Simulation summary

According to SCAN, a cadmium atom occupying an aluminum lattice site in ordered Sc₀.₅Ga₀.₂₅Al₀.₂₅N (P2/m) (1 of 4 replaced) (remark: doubtful: it includes the strain energy of another functional's geometry) has a ΔE_sub of 5.68 eV.